Simulation summary

According to r2SCAN+rVV10, a 3-atom Cu cluster on α-cristobalite SiO2(101) with 4.9 NH2 per nm² (lowest flat-lying form) (remark: may include a change of the surface itself; the surface is metastable, as it has a lower form; the flat form isn't level) has a shortest Cu-Cu distance within the cluster of 2.28 Å, a shortest distance to a surface N atom of 2.01 Å, a net Bader charge on the cluster of -0.11 e, a net Hirshfeld spin moment on the cluster of 0.9 μB and an adhesion energy against the free cluster frozen in this shape (positive if bound) of 2.40 eV.